Cu2HgGeTeS3 (Cm) / PBEsol / E_onset (α = 10 μm⁻¹) 1.217 eV / reflectance (589 nm) 33.15 % / refractive index at 589 nm 3.199 / optical constant k at λ = 589 nm 1.229 / refractive index at 193 nm 1.913 / optical constant k at λ = 193 nm 1.945
In2GaP2As (100) surface (I-4m2), 6.1 Å thick film / PBEsol / specific surface energy 0.7 J/m^2
SiGe (Amm2), at a (10-10) biaxial strain of +1.5% / WC / theoretical ε(lowest unoccupied) − ε(highest occupied) 0.156 eV / theoretical width of the largest electronic gap close to EF 0.292 eV; vs experimental value: Si0.5Ge0.5 (alloy, amorphous): optical gap 1.45 eV (film, hydrogenated a-Si,Ge:H, about 50 at.% Ge, glow discharge, Tauc plot)
Pd4Au7 (100) surface (P-1), 9.6 Å thick film / r2SCAN / mean nearest-neighbour (NN) spacing 2.767 angstrom / height difference between the highest and lowest nuclei in the film 8.829 angstrom / separation of the closest pair of atoms 2.690 angstrom